DFT results

| Compound | Symmetry | Theory | Remark | Result |
|---|---|---|---|---|
| In2AsP | P3m1 | r2SCAN+rVV10 | - | elastic constant C44 25.07 GPa; Voigt-Reuss-Hill Poisson ratio ν_VRH 0.297; longitudinal sound velocity v_l (polycrystalline) 4.508 km/s; polycrystalline shear wave velocity 2.424 km/s; Debye temperature from elastic constants 269.3 K |
| BiSbTe2Se | R3m | PET-OMat-S+D3(BJ) (machine-learned potential) | - | elastic constant C44 24.61 GPa; Γ-point frequency of the computational cell's topmost phonon branch 169.2 cm^-1; mixing enthalpy with respect to R3m BiSbTe3 and R3m BiSbSe3 7.964 meV/atom; Voigt-Reuss-Hill Poisson ratio ν_VRH 0.283 |
| MgZn4O5 | R3m | MACE-MPA-0+D3(BJ) (machine-learned potential) | - | elastic constant C44 35.60 GPa |
| RbKTl4Bi2 | R-3m | PET-OMat-S (machine-learned potential) | - | elastic constant C44 2.85 GPa; Voigt-Reuss-Hill Poisson ratio ν_VRH 0.430 |
| tin silicide (SnSi5) | I-4m2 | PET-MAD-S 1.6 (machine-learned potential) | - | elastic constant C44 56.88 GPa |
| NiCuAl intermetallic | P3m1 | PET-OMat-S (machine-learned potential) | - | elastic constant C44 55.03 GPa; Voigt-Reuss-Hill Poisson ratio ν_VRH 0.327; longitudinal sound velocity v_l (polycrystalline) 5.531 km/s; polycrystalline shear wave velocity 2.802 km/s; Debye temperature from elastic constants 403.6 K |
| Si5C3Ge2 | I-4m2 | MACE-MPA-0 (machine-learned potential) | doubtful: it relaxed to a cell whose proportions differ from the given one's by over 8% | elastic constant C44 60.37 GPa; Voigt-Reuss-Hill Poisson ratio ν_VRH 0.314; empirically estimated Vickers hardness 8.446 GPa |
| Al3N2P | P3m1 | PET-OMat-S (machine-learned potential) | - | elastic constant C44 68.37 GPa; Voigt-Reuss-Hill Poisson ratio ν_VRH 0.266; empirically estimated Vickers hardness 10.80 GPa |
| gallium scandium aluminum oxide (GaSc2AlO6) | R3 | SevenNet-0 (machine-learned potential) | - | elastic constant C44 77.04 GPa; Γ-point frequency of the computational cell's topmost phonon branch 655.9 cm^-1; mixing enthalpy with respect to R3 GaAl3O6 and R3 GaSc3O6 16.94 meV/atom; Voigt-Reuss-Hill Poisson ratio ν_VRH 0.305; longitudinal sound velocity v_l (polycrystalline) 7.989 km/s; polycrystalline shear wave velocity 4.232 km/s |
| InGa3As2Sb2 | P3m1 | PET-MAD-S 1.6 (machine-learned potential) | - | elastic constant C44 24.71 GPa; Γ-point frequency of the computational cell's topmost phonon branch 251.9 cm^-1 |
| Ga2PSb | I-42d | PBEsol | - | elastic constant C44 52.23 GPa; Γ-point frequency of the computational cell's topmost phonon branch 353.1 cm^-1; Voigt-Reuss-Hill Poisson ratio ν_VRH 0.244; empirically estimated Vickers hardness 6.160 GPa; longitudinal sound velocity v_l (polycrystalline) 4.872 km/s; polycrystalline shear wave velocity 2.835 km/s |
| LiAlS2 | I-42d | PET-OMAD-S (machine-learned potential) | - | elastic constant C44 32.57 GPa; Γ-point frequency of the computational cell's topmost phonon branch 429.5 cm^-1; Voigt-Reuss-Hill Poisson ratio ν_VRH 0.297; longitudinal sound velocity v_l (polycrystalline) 5.981 km/s; polycrystalline shear wave velocity 3.212 km/s; Debye temperature from elastic constants 396.5 K |
| WGeSi | I4mm | SevenNet-l3i5 (machine-learned potential) | - | elastic constant C44 108.8 GPa |
| rosiaite-type lead metaantimonate | - | PBEsol | - | elastic constant C44 40.48 GPa; Voigt-Reuss-Hill Poisson ratio ν_VRH 0.305; longitudinal sound velocity v_l (polycrystalline) 4.879 km/s; polycrystalline shear wave velocity 2.586 km/s; Debye temperature from elastic constants 351.3 K |
| niobium tungsten chromium nitride (NbWCr2N2) | P4/nmm | MACE-MPA-0 (machine-learned potential) | - | elastic constant C44 74.38 GPa; Voigt-Reuss-Hill Poisson ratio ν_VRH 0.337; longitudinal sound velocity v_l (polycrystalline) 6.278 km/s; polycrystalline shear wave velocity 3.114 km/s; Debye temperature from elastic constants 468.1 K |
| Nb2Cr2CN | P4mm | PET-OMat-S (machine-learned potential) | - | elastic constant C44 109.5 GPa; Voigt-Reuss-Hill Poisson ratio ν_VRH 0.272; longitudinal sound velocity v_l (polycrystalline) 7.579 km/s; polycrystalline shear wave velocity 4.243 km/s; Debye temperature from elastic constants 621.6 K |
| Zn2PBr | P3m1 | PBE+D3(BJ) | doubtful | elastic constant C44 6.26 GPa; Voigt-Reuss-Hill Poisson ratio ν_VRH 0.354 |
| TiVMnFe intermetallic | P4mm | PET-OMat-S (machine-learned potential) | - | elastic constant C44 70.74 GPa; Voigt-Reuss-Hill Poisson ratio ν_VRH 0.293; longitudinal sound velocity v_l (polycrystalline) 6.810 km/s; polycrystalline shear wave velocity 3.682 km/s; Debye temperature from elastic constants 528.8 K |
| indium vanadium oxide (InVO3) | R3c | PET-OMat-S (machine-learned potential) | - | elastic constant C44 55.92 GPa |
| Ga5AlAs5Sb | P3m1 | PET-OMat-S (machine-learned potential) | - | elastic constant C44 29.44 GPa; Voigt-Reuss-Hill Poisson ratio ν_VRH 0.246; empirically estimated Vickers hardness 5.185 GPa |
| Be3ZnSTe3 | R3m | MACE-MPA-0+D3(BJ) (machine-learned potential) | - | elastic constant C44 31.79 GPa |
| MgZnSnGeO6 | R3 | MACE-MPA-0 (machine-learned potential) | - | elastic constant C44 36.70 GPa; Γ-point frequency of the computational cell's topmost phonon branch 618.5 cm^-1; mixing enthalpy with respect to R3 MgZnSn2O6 and R3 MgZnGe2O6 12.65 meV/atom; Voigt-Reuss-Hill Poisson ratio ν_VRH 0.309; longitudinal sound velocity v_l (polycrystalline) 6.018 km/s; polycrystalline shear wave velocity 3.161 km/s |
| Mg4AsBr3Cl2 | P-62m | r2SCAN | - | elastic constant C44 17.21 GPa; mixing enthalpy with respect to P-62m Mg4AsCl5 and P-62m Mg4AsBr5 -6.215 meV/atom; Voigt-Reuss-Hill Poisson ratio ν_VRH 0.343; longitudinal sound velocity v_l (polycrystalline) 4.077 km/s; polycrystalline shear wave velocity 1.993 km/s; Debye temperature from elastic constants 223.8 K |
| nickel tin antimonide (NiSnSb2) | R3m | PET-OMat-S (machine-learned potential) | - | elastic constant C44 6.16 GPa; Voigt-Reuss-Hill Poisson ratio ν_VRH 0.419; longitudinal sound velocity v_l (polycrystalline) 3.218 km/s; polycrystalline shear wave velocity 1.202 km/s; Debye temperature from elastic constants 132.5 K |